Ca7Ni13 in P-6m2 by r²SCAN → density 5.49 g/cm³, energy above competing phases 23 meV/atom, cohesive energy 3.85 eV/atom, states at Fermi level 0.59 per eV per atom
Ba2Bi2OSe4 in P212121 by r²SCAN → density 6.24 g/cm³, energy above competing phases 7 meV/atom, cohesive energy 3.91 eV/atom
FeAuSi$_2$ in P2$_1$, no. 4 by r²SCAN → density 9.25 g/cm³, energy above competing phases 62 meV/atom, cohesive energy 4.51 eV/atom, states at Fermi level 0.13 per eV per atom
Ba2PtSiO6 in C2/c by r²SCAN → density 6.14 g/cm³, energy above competing phases 159 meV/atom, cohesive energy 5.48 eV/atom